Simulation summary

a free-standing (111) film of 2 cation layers cut from monoclinic (P21/c) Hf0.5Zr0.5O2, Hf and Zr in alternate planes, with 4 H2O taken up on each face per 49 Å² cell / PBEsol on r2SCAN+rVV10 geometries (remark: not checked against measurements) / relative energy (references: bulk monoclinic P21/c and free H₂O, 0 K) -183.9 meV per cation
freestanding (011)-oriented nonpolar Pbcn ZrO₂ thin film with a thickness of 8 cation layers, indexed on a 5.0 × 5.6 × 5.2 Å cell, with 2 H2O taken up on each face per 38 Å² cell / LDA on r2SCAN+rVV10 geometries (remark: not checked against measurements; the Pbcn crystal isn't quite a minimum; it may have no barrier to the lower form; only metastable) / relative energy (references: bulk monoclinic P21/c and free H₂O, 0 K) 257.4 meV per cation
free-standing (1̄01) slab of monoclinic (P21/c) HfO₂ with 8 cation layers, with 4 H2O taken up on each face per 35 Å² cell / r2SCAN+rVV10 (remark: not checked against measurements) / relative energy (references: bulk monoclinic P21/c and free H₂O, 0 K) -162.0 meV per cation